Relaxed structures from a DFT study of these cases:
- an O vacancy with added H and F near the interface of orthorhombic Hf0.5Zr0.5O2(100) on amorphous SiO2
- an O vacancy near the interface of orthorhombic Hf0.5Zr0.5O2(100) on amorphous SiO2

They can include metastable forms and reference structures, such as a clean host or a free molecule. Learned potentials proposed many of the starting structures, and made any amorphous part.

A periodic cell (FHHf25O173Si37Zr25, charge +1, net moment 1 μB), relaxed in r2SCAN:
262
Lattice="11.3069 0 0 0.0483 11.343 0 0 0 25.8547" pbc="T T T"
O 11.155 10.283 0.016
O 6.708 1.081 0.133
O 2.851 6.016 0.125
O 4.924 7.668 0.217
O 7.244 8.853 0.247
O 9.285 1.891 0.271
O 0.321 6.783 0.286
O 4.86 4.125 0.374
O 2.415 10.923 0.35
Zr 2.401 1.844 0.933
Zr 9.092 4.125 0.916
Hf 1.076 4.976 0.903
Hf 3.533 9.306 1.023
Zr 11.27 8.61 1.159
Zr 6.809 10.71 1.244
Hf 5.894 2.785 1.327
Zr 4.621 5.848 1.26
Hf 10.444 0.616 1.413
Hf 8.21 7.405 1.375
O 8.774 10.747 1.722
O 4.236 1.606 1.757
O 10.896 3.704 1.805
O 6.571 6.206 1.836
O 1.841 8.453 1.85
O 0.911 1.103 2.444
O 7.666 3.333 2.404
O 2.008 3.424 2.416
O 5.302 10.098 2.383
O 9.889 7.938 2.534
O 3.182 5.6 2.629
O 8.873 5.62 2.569
O 4.138 7.934 2.648
O 6.467 1.037 2.721
O 11.019 10.242 2.665
O 0.677 6.147 2.921
O 5.267 4.042 2.983
O 7.465 8.673 2.958
O 2.989 10.744 3.005
O 9.765 1.631 3.091
Zr 4.579 0.522 3.589
Zr 0.238 2.872 3.589
Zr 7.037 5.129 3.622
Zr 2.394 7.343 3.588
Zr 9.241 9.713 3.692
Hf 5.628 8.605 3.938
Hf 7.931 1.827 3.992
Hf 3.408 4.098 3.985
Hf 10.279 6.321 3.989
Hf 1.236 10.9 3.953
O 3.469 2.004 4.429
O 10.308 4.26 4.5
O 5.804 6.541 4.46
O 1.227 8.814 4.48
O 8.063 11.115 4.501
O 0.487 1.299 5.019
O 7.276 3.572 5.045
O 9.551 8.114 5.04
O 5.043 10.353 5.01
O 2.734 5.831 5.093
O 1.649 3.58 5.196
O 8.441 5.851 5.218
O 10.691 10.407 5.249
O 6.159 1.316 5.316
O 3.938 8.094 5.267
O 9.144 2.034 5.745
O 4.667 4.27 5.708
O 0.153 6.55 5.708
O 6.94 8.826 5.666
O 2.455 11.095 5.7
Zr 2.295 1.818 6.239
Zr 0.053 8.667 6.245
Zr 9.084 4.103 6.277
Zr 4.563 6.355 6.258
Zr 6.827 10.905 6.27
Hf 10.348 0.646 6.584
Hf 5.862 2.893 6.635
Hf 1.335 5.164 6.608
Hf 8.098 7.452 6.575
Hf 3.634 9.693 6.595
O 6.405 6.266 7.135
O 1.913 8.539 7.098
O 8.662 10.848 7.138
O 4.119 1.8 7.159
O 10.917 4.014 7.158
O 0.804 1.168 7.602
O 9.871 7.989 7.626
O 5.383 10.243 7.637
O 7.613 3.466 7.729
O 3.119 5.665 7.655
O 1.968 3.411 7.85
O 11.032 10.255 7.822
O 8.77 5.716 7.857
O 4.247 8.003 7.915
O 6.491 1.2 7.966
O 7.485 8.57 8.346
O 3.032 10.831 8.343
O 9.73 1.781 8.413
O 5.26 3.997 8.445
O 0.747 6.285 8.359
Zr 4.694 0.649 8.944
Zr 0.157 2.884 8.904
Zr 6.94 5.262 8.925
Zr 2.455 7.487 8.854
Zr 9.194 9.787 8.873
Hf 3.407 4.016 9.173
Hf 10.173 6.512 9.159
Hf 1.2 10.928 9.163
Hf 7.894 1.935 9.333
Hf 5.684 8.712 9.314
O 1.201 8.844 9.633
O 5.656 6.603 9.77
O 3.489 1.98 9.87
O 10.457 4.453 9.909
O 8.184 11.274 9.895
O 0.562 1.299 10.165
O 2.806 5.833 10.207
O 9.559 8.215 10.227
O 5.158 10.487 10.244
O 8.442 5.988 10.419
O 10.669 10.468 10.359
O 1.623 3.578 10.463
O 7.299 3.74 10.457
O 6.206 1.475 10.678
O 3.911 8.266 10.698
O 11.324 6.689 10.985
O 6.974 8.913 11.006
O 9.189 2.253 11.124
O 2.216 10.905 11.082
O 4.569 4.202 11.157
Zr 0.112 8.781 11.436
Zr 9.106 4.295 11.5
Hf 1.2 5.25 11.456
Zr 4.408 6.489 11.548
Zr 2.187 1.67 11.614
H 3.847 3.688 11.642
Hf 10.071 0.505 11.702
Zr 6.752 10.931 11.675
Hf 8.204 7.545 11.877
Hf 6.093 2.947 12.182
O 6.369 6.236 12.195
O 1.782 8.4 12.313
Hf 3.267 9.713 12.331
O 11.034 4.176 12.549
O 8.498 11.148 12.525
F 0.288 1.515 12.655
O 2.562 5.924 12.81
O 9.861 8.252 12.864
O 3.477 0.767 12.999
O 8.841 5.781 13.013
O 10.969 10.408 12.983
O 5.219 10.273 13.127
O 6.122 1.176 13.184
O 7.669 3.683 13.288
O 2.001 3.335 13.389
O 4.595 7.404 13.434
O 4.686 3.325 13.57
O 7.269 8.119 13.609
Si 6.139 7.004 13.68
Si 4.831 0.387 13.835
Si 0.487 3.844 13.945
Si 10.297 9.334 14.021
Si 7.983 5.043 14.208
O 2.714 9.832 14.264
Si 3.353 3.493 14.414
Si 2.29 6.031 14.464
O 0.808 5.303 14.589
O 6.617 5.803 14.695
O 11.068 2.743 14.803
O 0.252 8.729 14.81
O 3.327 4.962 15.085
O 9.143 9.616 15.113
Si 1.813 8.926 15.226
O 2.372 7.394 15.262
O 4.784 0.6 15.453
O 2.965 2.384 15.52
O 8.934 4.934 15.502
O 0.371 0.33 15.93
Si 11.108 1.825 16.138
Si 4.168 1.777 16.421
O 9.558 1.653 16.547
O 9.521 7.372 16.473
O 5.165 3.063 16.573
Si 9.168 8.962 16.618
O 1.701 9.559 16.733
Si 9.49 5.788 16.791
Si 0.483 10.553 17.136
O 0.62 2.693 17.233
O 10.894 5.095 17.201
O 7.573 3.061 17.416
O 7.74 9.14 17.405
O 10.38 9.753 17.366
Si 6.095 3.522 17.819
O 3.689 1.368 17.914
Si 8.8 2.151 17.879
O 8.625 5.543 18.108
Si 11.184 3.804 18.154
O 6.098 5.101 18.205
O 0.676 0.089 18.478
O 8.26 0.858 18.659
O 9.849 3.059 18.728
Si 7.066 8.898 18.89
Si 7.345 5.787 19.029
O 5.609 2.663 19.097
O 5.46 9.044 19.192
O 7.315 7.363 19.282
Si 4.267 1.809 19.389
O 0.802 4.245 19.373
O 1.322 6.86 19.666
O 0.668 9.372 19.914
O 7.8 9.926 19.897
Si 8.494 0.006 20.007
Si 0.333 10.934 19.971
O 4.679 0.477 20.173
O 10.092 11.121 20.283
O 3.323 2.655 20.416
Si 1.221 5.408 20.383
O 7.516 5.062 20.457
Si 1.57 8.213 20.529
O 3.118 8.676 20.461
Si 4.721 8.762 20.631
O 2.684 5.114 20.972
O 1.08 0.408 21.096
O 7.946 0.884 21.221
O 5.125 4.348 21.204
O 5.252 7.406 21.348
Si 3.614 3.905 21.447
O 0.197 5.509 21.639
Si 6.62 4.603 21.719
O 5.105 9.896 21.73
Si 4.702 0.118 21.757
O 0.988 7.971 22.03
O 7.247 3.238 22.285
O 3.286 0.36 22.438
Si 7.244 1.64 22.424
Si 1.715 0.633 22.549
O 5.752 1.041 22.566
Si 0.426 6.639 22.787
O 6.519 5.739 22.872
Si 5.49 6.994 22.898
O 3.422 3.666 23.044
O 1.428 2.126 23.116
O 4.097 6.676 23.643
O 10.376 6.77 23.649
O 6.191 8.199 23.75
O 1.186 10.925 23.652
O 8.106 1.361 23.774
O 1.603 6.252 23.81
Si 2.522 2.846 24.114
Si 2.818 6.956 24.629
O 3.307 1.731 24.966
O 2.653 8.486 25.131
Si 10.17 6.448 25.239
Si 5.869 8.684 25.236
Si 1.107 11.11 25.238
Si 7.916 1.904 25.257
O 1.858 3.587 25.457
O 10.666 4.798 25.49
O 7.423 3.41 25.606
O 5.194 10.113 25.603
O 0.568 1.237 25.765
O 8.622 5.905 25.798
O 9.663 7.994 25.831

A periodic cell (FHHf25O173Si37Zr25, charge +1, net moment 1 μB), relaxed in r2SCAN:
262
Lattice="11.3069 0 0 0.0483 11.343 0 0 0 25.8547" pbc="T T T"
O 11.167 10.285 0.025
O 2.859 6.012 0.126
O 6.721 1.08 0.157
O 4.933 7.669 0.21
O 7.257 8.852 0.244
O 9.296 1.892 0.276
O 0.335 6.78 0.278
O 2.432 10.923 0.35
O 4.867 4.121 0.397
Zr 2.417 1.85 0.932
Zr 9.105 4.124 0.927
Hf 1.085 4.977 0.912
Hf 3.542 9.297 1.011
Zr 11.285 8.607 1.155
Hf 5.909 2.786 1.348
Zr 4.633 5.854 1.263
Zr 6.824 10.702 1.257
Hf 10.459 0.623 1.422
Hf 8.226 7.404 1.371
O 8.789 10.753 1.734
O 4.248 1.605 1.764
O 10.912 3.7 1.814
O 6.584 6.209 1.841
O 1.853 8.455 1.856
O 0.929 1.107 2.447
O 7.685 3.335 2.423
O 2.028 3.427 2.433
O 5.311 10.102 2.387
O 9.903 7.942 2.531
O 3.208 5.603 2.644
O 8.89 5.624 2.572
O 4.156 7.937 2.642
O 6.479 1.039 2.75
O 11.035 10.244 2.672
O 0.697 6.148 2.918
O 5.289 4.038 3.006
O 7.481 8.688 2.953
O 3.002 10.749 3.016
O 9.781 1.634 3.104
Zr 4.584 0.523 3.598
Zr 0.26 2.875 3.598
Zr 7.056 5.134 3.633
Zr 2.417 7.349 3.593
Zr 9.261 9.717 3.696
Hf 5.646 8.613 3.939
Hf 7.947 1.836 4.013
Hf 3.434 4.102 4.005
Hf 10.302 6.324 3.991
Hf 1.25 10.906 3.96
O 3.502 2.013 4.453
O 10.332 4.268 4.506
O 5.82 6.551 4.463
O 1.248 8.819 4.488
O 8.097 11.123 4.525
O 0.511 1.306 5.017
O 9.576 8.118 5.043
O 5.074 10.364 5.015
O 7.298 3.585 5.064
O 2.761 5.84 5.109
O 1.68 3.582 5.226
O 8.468 5.86 5.217
O 3.949 8.111 5.256
O 10.711 10.411 5.266
O 6.197 1.327 5.367
O 4.691 4.278 5.733
O 0.185 6.554 5.706
O 6.967 8.833 5.667
O 2.483 11.111 5.706
O 9.172 2.051 5.761
Zr 2.313 1.824 6.263
Zr 9.109 4.116 6.285
Zr 4.591 6.374 6.267
Zr 0.08 8.666 6.253
Zr 6.864 10.908 6.283
Hf 10.373 0.661 6.591
Hf 1.362 5.173 6.626
Hf 8.136 7.459 6.58
Hf 3.661 9.709 6.591
Hf 5.874 2.909 6.673
O 6.441 6.267 7.127
O 1.935 8.585 7.117
O 4.135 1.807 7.204
O 10.953 4.013 7.153
O 8.685 10.884 7.186
O 0.82 1.171 7.581
O 9.905 7.996 7.643
O 5.402 10.273 7.642
O 7.631 3.479 7.748
O 3.148 5.681 7.679
O 11.055 10.26 7.832
O 1.991 3.428 7.928
O 8.802 5.73 7.853
O 4.285 8.013 7.869
O 6.521 1.208 8.031
O 0.767 6.298 8.345
O 7.533 8.618 8.325
O 9.766 1.794 8.444
O 3.07 10.864 8.374
O 5.255 4.002 8.498
Zr 0.16 2.923 8.931
Zr 6.981 5.266 8.93
Zr 2.493 7.492 8.86
Zr 9.249 9.793 8.887
Zr 4.719 0.698 8.979
Hf 10.221 6.484 9.184
Hf 1.23 10.903 9.156
Hf 3.396 4.087 9.258
Hf 5.719 8.768 9.254
Hf 7.933 1.966 9.378
O 5.704 6.652 9.708
O 1.221 8.831 9.656
O 10.354 4.406 9.851
O 3.545 2.03 10.032
O 8.322 11.316 10.018
O 0.706 1.315 10.088
O 2.803 5.879 10.243
O 9.62 8.216 10.247
O 5.208 10.52 10.229
O 8.448 6.013 10.425
O 10.736 10.466 10.383
O 7.298 3.752 10.471
O 1.662 3.627 10.627
O 3.902 8.335 10.553
O 6.241 1.476 10.711
O 0.049 6.618 11.01
O 7.009 8.958 10.954
O 9.166 2.25 11.193
O 4.634 4.305 11.173
O 2.24 10.91 11.151
Zr 4.483 6.617 11.442
Zr 9.121 4.316 11.543
Zr 0.15 8.742 11.46
Zr 2.154 1.662 11.588
Hf 9.944 0.437 11.714
Zr 6.741 10.937 11.71
Hf 1.272 5.299 11.768
Hf 8.25 7.591 11.853
H 4.053 4.207 11.957
Hf 6.071 2.985 12.183
O 6.388 6.407 12.179
O 1.848 8.275 12.31
Hf 3.3 9.638 12.366
F 0.321 1.375 12.501
O 10.934 4.106 12.549
O 8.451 11.091 12.645
O 3.026 5.868 12.792
O 9.91 8.209 12.886
O 3.481 0.974 12.995
O 8.79 5.844 13.033
O 10.967 10.365 12.98
O 5.171 10.398 13.114
O 6.126 1.265 13.23
O 4.638 7.783 13.241
O 1.892 3.365 13.343
O 7.535 3.804 13.312
O 4.541 3.414 13.502
Si 6.133 7.26 13.609
O 7.312 8.315 13.55
Si 4.803 0.506 13.834
O 0.882 5.739 13.841
Si 10.329 9.299 14.046
Si 0.302 3.858 14.065
Si 7.853 5.177 14.204
O 2.67 9.913 14.233
Si 2.398 6.145 14.329
Si 3.204 3.508 14.393
O 10.932 2.433 14.56
O 6.517 6.038 14.648
O 0.297 8.695 14.822
O 9.189 9.604 15.144
O 3.072 4.934 15.157
O 2.537 7.472 15.196
Si 1.847 8.953 15.227
O 4.762 0.648 15.455
O 2.916 2.373 15.499
O 8.737 4.988 15.534
O 0.312 0.233 15.92
Si 11.002 1.724 16.007
Si 4.127 1.823 16.416
O 9.472 1.558 16.502
O 9.485 7.364 16.485
O 5.109 3.122 16.573
Si 9.176 8.955 16.648
O 1.735 9.547 16.745
Si 9.426 5.783 16.791
O 0.525 2.661 17.055
O 10.846 5.065 17.078
Si 0.492 10.515 17.156
O 7.535 3.043 17.384
O 7.746 9.154 17.426
O 10.406 9.693 17.418
Si 8.756 2.113 17.831
Si 6.076 3.541 17.808
O 3.668 1.392 17.91
Si 11.15 3.767 18.027
O 6.12 5.118 18.202
O 8.661 5.531 18.17
O 0.7 0.072 18.482
O 9.833 3.024 18.641
O 8.203 0.856 18.662
Si 7.063 8.897 18.905
O 5.588 2.689 19.09
Si 7.356 5.787 19.055
O 5.45 9.02 19.183
O 0.765 4.232 19.254
O 7.332 7.365 19.297
Si 4.261 1.814 19.382
O 1.254 6.838 19.622
O 0.657 9.365 19.937
O 7.767 9.935 19.924
Si 8.474 0.012 20.006
Si 0.323 10.928 19.969
O 4.693 0.482 20.157
O 10.076 11.118 20.24
Si 1.174 5.369 20.308
O 3.311 2.636 20.421
O 3.1 8.604 20.416
O 7.497 5.056 20.482
Si 1.544 8.173 20.503
Si 4.696 8.729 20.611
O 2.644 5.088 20.893
O 1.044 0.41 21.107
O 7.967 0.898 21.234
O 5.091 4.366 21.204
O 5.252 7.392 21.344
Si 3.581 3.908 21.427
O 0.187 5.454 21.603
Si 4.687 0.105 21.738
Si 6.586 4.595 21.732
O 5.042 9.874 21.711
O 0.988 7.911 22.009
O 7.191 3.222 22.301
O 3.274 0.381 22.412
Si 7.232 1.625 22.434
Si 1.702 0.636 22.549
O 5.757 0.985 22.568
Si 0.427 6.577 22.761
O 6.499 5.729 22.89
Si 5.483 6.994 22.898
O 3.378 3.689 23.027
O 1.408 2.123 23.126
O 4.086 6.686 23.638
O 10.382 6.724 23.635
O 6.191 8.201 23.742
O 1.197 10.921 23.658
O 8.097 1.364 23.786
O 1.603 6.215 23.801
Si 2.508 2.852 24.11
Si 2.805 6.943 24.623
O 3.311 1.742 24.956
O 2.641 8.473 25.132
Si 10.182 6.439 25.233
Si 5.881 8.686 25.231
Si 1.12 11.111 25.243
Si 7.921 1.904 25.271
O 1.861 3.588 25.465
O 10.676 4.792 25.502
O 7.429 3.409 25.626
O 5.205 10.113 25.605
O 0.582 1.238 25.772
O 8.633 5.901 25.8
O 9.678 7.987 25.82

A periodic cell (FHHf25O173Si37Zr25, charge +1, net moment 1 μB), relaxed in r2SCAN:
262
Lattice="11.3069 0 0 0.0483 11.343 0 0 0 25.8547" pbc="T T T"
O 11.171 10.285 0.023
O 2.868 6.016 0.148
O 6.724 1.078 0.151
O 4.942 7.657 0.207
O 7.257 8.849 0.24
O 9.297 1.899 0.289
O 0.333 6.787 0.305
O 4.863 4.116 0.4
O 2.432 10.921 0.359
Zr 2.415 1.849 0.94
Zr 9.105 4.131 0.934
Hf 1.085 4.979 0.923
Hf 3.546 9.295 1.017
Zr 11.284 8.616 1.171
Zr 4.637 5.849 1.276
Zr 6.822 10.7 1.254
Hf 10.456 0.621 1.426
Hf 5.906 2.782 1.352
Hf 8.221 7.407 1.382
O 8.788 10.749 1.732
O 4.246 1.598 1.767
O 10.91 3.699 1.82
O 6.588 6.201 1.847
O 1.855 8.451 1.859
O 7.684 3.329 2.428
O 2.023 3.421 2.433
O 5.306 10.096 2.385
O 0.926 1.102 2.46
O 9.902 7.937 2.545
O 8.89 5.617 2.571
O 4.158 7.923 2.632
O 6.478 1.031 2.742
O 3.205 5.594 2.652
O 11.031 10.243 2.674
O 0.696 6.136 2.928
O 5.284 4.029 3.007
O 7.474 8.686 2.951
O 2.997 10.738 3.028
O 9.78 1.624 3.112
Zr 4.583 0.516 3.601
Zr 0.254 2.865 3.604
Zr 7.054 5.121 3.636
Zr 2.417 7.34 3.592
Zr 9.259 9.712 3.702
Hf 5.639 8.603 3.936
Hf 7.942 1.823 4.014
Hf 3.422 4.087 4.004
Hf 10.297 6.315 3.994
Hf 1.243 10.9 3.969
O 3.48 1.994 4.448
O 10.323 4.252 4.511
O 5.811 6.539 4.46
O 1.23 8.806 4.479
O 8.079 11.108 4.52
O 0.499 1.299 5.048
O 9.565 8.107 5.044
O 5.058 10.349 5.016
O 7.288 3.568 5.066
O 2.744 5.825 5.111
O 1.668 3.567 5.221
O 8.458 5.842 5.207
O 3.934 8.094 5.238
O 6.185 1.31 5.348
O 10.697 10.406 5.263
O 4.677 4.26 5.724
O 0.163 6.533 5.715
O 6.954 8.819 5.66
O 2.453 11.089 5.717
O 9.157 2.023 5.769
Zr 0.075 8.653 6.246
Zr 2.299 1.81 6.271
Zr 9.105 4.093 6.287
Zr 4.568 6.359 6.256
Zr 6.851 10.893 6.276
Hf 10.37 0.649 6.615
Hf 1.342 5.148 6.628
Hf 8.12 7.437 6.564
Hf 3.64 9.685 6.587
Hf 5.857 2.889 6.659
O 6.423 6.246 7.11
O 1.931 8.526 7.094
O 4.139 1.758 7.155
O 10.938 3.977 7.166
O 8.678 10.855 7.179
O 0.82 1.158 7.65
O 9.893 7.971 7.631
O 5.392 10.238 7.636
O 7.616 3.452 7.745
O 3.132 5.657 7.679
O 8.78 5.708 7.828
O 11.06 10.233 7.814
O 1.978 3.406 7.904
O 4.278 7.982 7.853
O 6.518 1.173 8.013
O 7.516 8.579 8.315
O 0.753 6.256 8.355
O 3.045 10.811 8.355
O 9.744 1.764 8.456
O 5.234 3.982 8.472
Zr 4.7 0.649 8.944
Zr 6.944 5.248 8.9
Zr 2.492 7.457 8.853
Zr 9.248 9.735 8.851
Zr 0.167 2.891 8.97
Hf 3.368 4.063 9.249
Hf 10.2 6.442 9.161
Hf 1.214 10.885 9.187
Hf 5.7 8.73 9.251
Hf 7.906 1.95 9.356
O 1.193 8.78 9.617
O 5.673 6.613 9.701
O 10.274 4.367 9.819
O 3.499 1.997 9.865
O 8.339 11.296 10.02
O 0.564 1.264 10.229
O 9.602 8.168 10.225
O 5.18 10.481 10.235
O 2.79 5.864 10.261
O 10.709 10.378 10.335
O 8.398 5.999 10.392
O 7.256 3.726 10.462
O 3.905 8.289 10.544
O 1.598 3.643 10.579
O 6.209 1.445 10.71
O 6.999 8.933 10.939
O 11.305 6.579 11.009
O 2.247 10.791 11.089
O 9.12 2.223 11.203
O 4.612 4.244 11.171
Zr 0.165 8.696 11.432
Zr 2.259 1.606 11.538
Zr 9.034 4.309 11.488
Zr 4.464 6.564 11.456
Hf 9.866 0.377 11.59
Zr 6.708 10.906 11.7
Hf 1.256 5.321 11.789
Hf 8.245 7.577 11.834
H 3.963 4.105 11.889
Hf 6.036 2.942 12.202
O 6.387 6.373 12.168
O 1.863 8.199 12.268
Hf 3.321 9.589 12.327
O 10.905 3.977 12.458
O 8.438 11.043 12.617
F 0.189 1.549 12.792
O 3.043 5.774 12.823
O 9.894 8.259 12.851
O 10.976 10.428 12.925
O 3.482 0.85 13.016
O 8.805 5.823 12.992
O 5.202 10.331 13.126
O 6.117 1.217 13.24
O 4.636 7.742 13.234
O 1.937 3.216 13.318
O 7.532 3.787 13.295
Si 0.318 3.049 13.517
O 7.314 8.281 13.541
O 4.552 3.373 13.573
Si 6.134 7.226 13.597
O 0.834 5.721 13.782
Si 4.811 0.43 13.853
Si 10.329 9.356 13.994
Si 7.873 5.164 14.177
O 2.688 9.852 14.196
Si 2.307 6.073 14.322
Si 3.213 3.46 14.442
O 6.533 6.01 14.636
O 0.293 8.739 14.765
O 11.046 2.738 14.925
O 9.206 9.647 15.119
O 2.952 4.86 15.188
O 2.496 7.408 15.179
Si 1.852 8.903 15.181
O 4.771 0.598 15.475
O 2.887 2.298 15.513
O 8.776 4.997 15.494
O 0.392 0.308 15.969
Si 11.087 1.772 16.24
Si 4.123 1.774 16.422
O 9.539 7.382 16.44
O 5.073 3.106 16.54
O 9.535 1.569 16.621
Si 9.212 8.971 16.614
Si 9.452 5.798 16.746
O 1.762 9.514 16.695
O 10.847 5.042 17.083
Si 0.556 10.498 17.143
O 0.573 2.644 17.338
O 7.514 3.076 17.309
O 7.784 9.159 17.406
O 10.444 9.716 17.38
Si 6.052 3.57 17.751
O 3.686 1.367 17.926
Si 8.71 2.175 17.873
Si 11.107 3.825 18.143
O 6.103 5.151 18.127
O 8.644 5.586 18.109
O 0.878 11.335 18.49
O 8.08 0.949 18.696
O 9.748 3.11 18.707
Si 7.083 8.923 18.885
Si 7.336 5.812 18.995
O 5.577 2.745 19.055
O 5.474 9.089 19.186
O 7.297 7.383 19.276
Si 4.276 1.845 19.383
O 0.695 4.324 19.358
O 1.3 6.907 19.687
O 7.83 9.944 19.891
Si 8.461 0.058 19.987
Si 0.332 10.956 19.969
O 0.558 9.376 20.06
O 10.089 11.275 20.091
O 4.752 0.543 20.181
O 3.304 2.663 20.407
O 7.476 5.058 20.409
Si 1.179 5.447 20.381
O 3.095 8.75 20.411
Si 1.562 8.246 20.569
Si 4.702 8.803 20.61
O 2.642 5.11 20.944
O 1.027 0.442 21.119
O 5.09 4.369 21.196
O 7.973 0.853 21.279
O 5.201 7.439 21.334
Si 3.581 3.916 21.438
Si 6.595 4.611 21.686
O 0.179 5.538 21.655
O 5.084 9.927 21.72
Si 4.71 0.155 21.758
O 1.084 7.953 22.096
O 7.226 3.245 22.248
O 3.276 0.411 22.395
Si 7.247 1.652 22.441
Si 1.704 0.657 22.555
O 5.76 1.045 22.603
O 6.514 5.764 22.826
Si 0.453 6.635 22.821
Si 5.475 7.011 22.877
O 3.398 3.679 23.037
O 1.408 2.142 23.136
O 4.096 6.669 23.638
O 10.4 6.79 23.673
O 6.182 8.21 23.733
O 1.212 10.934 23.662
O 8.117 1.408 23.789
O 1.611 6.203 23.85
Si 2.515 2.857 24.122
Si 2.828 6.94 24.641
O 3.307 1.737 24.963
O 2.66 8.473 25.134
Si 5.881 8.681 25.229
Si 1.124 11.113 25.249
Si 7.924 1.915 25.282
Si 10.184 6.454 25.257
O 1.868 3.592 25.475
O 10.677 4.803 25.509
O 7.427 3.417 25.638
O 5.205 10.108 25.606
O 0.583 1.238 25.781
O 8.633 5.91 25.804
O 9.676 7.999 25.847
